r2SCAN meta-GGA gives a (11-20)-oriented surface of Mn3Co4Si [R-3m, No. 166] a surface energy per unit area of 2.4 J/m2.
r2SCAN meta-GGA predicts that a (01-11)-oriented surface of NaCaYF6 [P3, No. 143] has a surface energy per unit area of 0.7 J/m2.
r2SCAN meta-GGA gives a (211)-oriented surface of CrCoGa2 [Fm-3m, No. 225] a surface energy per unit area of 1.4 J/m2.
r2SCAN meta-GGA gives a (101)-oriented surface of Y3Se2 [Pnma, No. 62] a surface energy per unit area of 0.8 J/m2.
r²SCAN+U predicts that the (100) surface of Mg7NiO8 [P4/mmm] has a surface energy per unit area of 1.1 J/m2.
r²SCAN+rVV10 gives a (20-1)-oriented surface of HfZr4O [C2/c, No. 15] a surface energy per unit area of 2.1 J/m2.
r2SCAN meta-GGA predicts that the (114) surface of scheelite SrWO4 [I41/a] has a surface energy per unit area of 0.7 J/m2.
r2SCAN meta-GGA predicts that a (010)-oriented surface of weberite Cd2Sb2O7 has a surface energy per unit area of 1.5 J/m2.